DFT results

gaseous Zr(OMe)3(OSiMe3)⁺, doublet, cation of: trimethoxo(trimethylsiloxo)zirconium by ωB97X-D3(BJ) -> Hirshfeld spin population on the trimethylsiloxo ligand 0.99